DFT results

| compound | space group | case | theory | remark | result | observed |
|---|---|---|---|---|---|---|
| HfSn₃S₃Se₅ | No. 156 | - | rVV10 | - | bulk modulus 35 GPa | - |
| ScAgCd₂ | No. 225 | - | r2SCAN | - | density of states within about 0.2 eV of the Fermi level 0.426 states/eV per atom; mean Fermi velocity 5.929 10⁵ m/s | - |
| MoCuAl₄ | No. 139 | in the unit cell of TiCuAl₄ | PBEsol | - | resistivity at 300 K 11.6 μΩ cm | - |
| Al₂AsSb | No. 122 | (001) in-plane biaxial strain of -1.2% | HSE06 | - | calculated band gap 1.82 eV | - |
| LaAlF₆ | No. 225 | - | PET-MAD-S 1.6 (machine-learned potential) | - | bulk modulus 82 GPa | - |
| Si₄GeSn₃ | No. 146 | - | LAK | doubtful: it includes the strain energy of another functional's geometry | formation energy 0.45 eV/atom | - |
| LiNbO3-type ZnSnO3 | R3c | - | LDA | - | calculated band gap 1.38 eV | band gap 3.4 eV |
| ScRhNi2 | P4/mmm | on the lattice of ScRhPt2 | r²SCAN+rVV10 | - | density of states within about 0.2 eV of the Fermi level 0.735 states/eV per atom; mean Fermi velocity 3.337 10⁵ m/s; spin polarisation near the Fermi level -50.15 %; largest spin moment on one atom 0.618 μB | - |
| LiSrAs | No. 129 | - | r²SCAN+SOC | - | formation energy -1.21 eV/atom | - |
| Fe2Zn2OS3 | C222 | - | HSE06 | doubtful | calculated band gap 2.16 eV | - |
| Mg₆La₄AgAu | No. 42 | - | r2SCAN | - | lowest optical phonon at the zone centre (negative if imaginary) 26.95 cm⁻¹ | - |
| SrCaTi₂SnO₈ | No. 8 | - | rigid-ion Morse (force field) | without LO-TO splitting | highest zone-center phonon 791 cm-1 | - |